First-principles data

PdV2Te6, W substituting for V in a sheet, 1 in 6 / MACE-MPA-0 (machine-learned potential) (remark: doubtful: it relaxed to a cell whose proportions differ from the given one's by over 8%) / substitution energy E$_{sub}$ 0.87 eV
Sc$_3$Se$_2$S [Immm], (001) surface plane, 17.1 Å film / r²SCAN / WF 3.08 eV
gold thallium bromide (AuTlBr$_4$) [C2/m], two-dimensional crystal, 3 layers / r²SCAN+rVV10 / ionization energy 6.91 eV
tungsten aluminum oxide (WAlO$_4$) [C2/m], point defect $\mathrm{Mg_{W}}$, 25% Mg / r²SCAN / lattice constant a 9.070 Å / lattice parameter b 5.846 Å / c-axis lattice parameter 4.535 Å / average distance from the dopant site to its 6 nearest neighbors 2.073 Å / ΔV$_{atom}$/V$_{atom}$ 1.227 %
rubidium zinc hydride (Rb$_3$ZnH$_5$) [I4/mcm], point defect $\mathrm{Cu_{Zn}}$, 1 in 4 / PBEsol (remark: doubtful: the cell's symmetry or starting geometry may have kept it from a lower structure) / computed width of the largest electronic gap close to E$_F$ 2.982 eV / computed energy gap between occupied and unoccupied states 0.000 eV
ordered Mg$_{0.5}$Cd$_{0.5}$S$_{0.75}$Se$_{0.25}$ [Cm], (010) surface plane, 8.2 Å film / LDA / computed min. direct gap 2.121 eV
cesium zinc indium phosphide (CsZnInP$_2$) [C2/m], (010) surface plane, 6.2 Å film / HSE06 / computed min. direct gap 0.630 eV
Co2HfSi2 [I4/mmm] / rev-vdW-DF2 / density of states within about 0.4 eV of the Fermi energy 0.545 states/eV per atom
Ta2Nb2C3 [R-3m], (10-11) surface, 10.7 Å film / HISS (remark: doubtful: the cells may differ in a second way, such as a distortion that only some of them made, so their differences needn't come from the stated change) / density of states within about 0.2 eV of the Fermi energy 0.260 states/eV per atom
intermetallic HfTiTaPd [P4mm], point defect $\mathrm{W_{Ti}}$, 1 in 8 / HSEsol / density of states within about 0.4 eV of the Fermi energy 0.694 states/eV per atom
potassium sodium thallium iodide (K$_2$NaTlI$_4$) [P2/m], point defect $\mathrm{S_{I}}$ (next to 3 K, 2 Na and 1 Tl), 1 in 16 / r²SCAN / total spin magnetic moment of the cell 1 μ_B / max. atomic spin moment m$_s$ 0.347 μ_B
K2NiF4-type Sr$_2$RuO$_4$, (001) surface plane, 6.3 Å film / r²SCAN / density of states within about 0.2 eV of the Fermi energy 0.520 states/eV per atom
ordered ZrPtS$_{1.5}$Se$_{2.5}$ [Pm] / HSE06 (remark: doubtful: it includes the strain energy of another functional's geometry) / formation energy per atom -1.01 eV atom⁻¹
ordered Ta$_{0.5}$Nb$_{0.5}$W$_3$ [Imm2], (010) surface plane, 11.2 Å film / r²SCAN+SOC / computed band gap E$_g$ 0.00 eV
intermetallic TiNbCo$_6$ [P$\bar{6}$m2], point defect $\mathrm{Ti_{Co}}^{×}$ (site 1 of 2), 24-atom cell / HSE06 / density of states within about 0.4 eV of the Fermi energy 0.479 states/eV per atom
ordered BaPd$_3$Ga$_{0.5}$Al$_{0.5}$ [R$\bar{3}$], (11$\bar{2}$0) surface plane, 6.6 Å film / HISS (remark: doubtful: it includes the strain energy of another functional's geometry) / surface formation energy 0.98 J/m2
Mg5SSe4 [Immm], (010) surface, 8.1 Å film / r²SCAN / surface formation energy 0.43 J/m2
ordered Ge$_{0.5}$Si$_{2.5}$C [P3m1], point defect $\mathrm{P_{C}}$ (next to 4 Si), 1 in 8 / PBEsol / substitution energy E$_{sub}$ -0.62 eV
LiGaSi [F-43m], (110) surface, 16.4 Å film / PBEsol (remark: doubtful) / WF 4.10 eV
PtSeTe [P$\bar{3}$m1], point defect $\mathrm{Vac_{Pt}}^{×}$ (next to 6 Te), 36-atom cell, from the pure elements / N12 (remark: doubtful: it includes the strain energy of another functional's geometry) / formation energy E$_f$ 2.28 eV
titanium bismuth phosphide (Ti$_6$Bi$_2$P), (10$\bar{1}$0) surface slab, about 12 Å thick (on the ordered crystal's own axes), with Ta for the outermost Ti / v2-sregTM / WF 4.13 eV
intermetallic Hf$_5$Fe$_4$Cu [P4/mmm], (101) surface plane, 9.1 Å film / HISS / WF 3.90 eV
Tl2Fe3S4 [C2/m], neutral Fe-on-Tl antisite, 36-atom cell, from the pure elements / r²SCAN+rVV10 (remark: doubtful: it includes the strain energy of another functional's geometry) / formation energy E$_f$ -4.04 eV
CaMgY2 [P4mm], Zr substituting for Ca, 1 in 8 / r²SCAN / density of states within about 0.4 eV of the Fermi energy 1.259 states/eV per atom
Ba2Cu4Zn5 [C2/m], (100) surface, 10.2 Å film / rev-vdW-DF2 / WF 2.67 eV
sulphotsumoite (Bi$_3$Te$_2$S), point defect $\mathrm{Pb_{Bi}}$ (next to 6 Te), 1 in 18 / r²SCAN+D3(BJ) / lattice constant a 4.311 Å / c-axis lattice parameter 23.87 Å / average distance from the dopant site to its 6 nearest neighbors 3.194 Å / ΔV$_{atom}$/V$_{atom}$ -0.221 %
BaSiF$_6$ [R$\bar{3}$m], (11$\bar{2}$0) surface plane, 3.6 Å film / r²SCAN / ionization energy 8.80 eV
θ-Al2O3 [C2/m], Ge substituting for O (site 2 of 3), 1 in 36 / r²SCAN / computed width of the largest electronic gap close to E$_F$ 2.094 eV / computed energy gap between occupied and unoccupied states 1.098 eV; vs expt.: undoped Al2O3 (θ, C2/m): band gap 7.4 eV
strontium platinum hydride (Sr$_2$PtH$_4$) [I4/mmm], point defect $\mathrm{Pt_{i}}^{×}$, 35-atom cell, from the pure elements / PBEsol / formation energy E$_f$ -0.44 eV
WC-type HfS [P$\bar{6}$m2], (11$\bar{2}$0) surface plane, 10.1 Å film / HSE06 / density of states within about 0.2 eV of the Fermi energy 0.505 states/eV per atom
intermetallic Sc$_3$CoAl$_3$Sn$_2$ [P31m], point defect $\mathrm{Ga_{Al}}$, 1 in 9 / PET-MAD-S 1.6 (machine-learned potential) / substitution energy E$_{sub}$ 0.13 eV
intermetallic Ca$_2$RhAl$_3$ [P6$_3$/mmc], (10$\bar{1}$0) surface plane, 4.8 Å film / r²SCAN / computed band gap E$_g$ 0.00 eV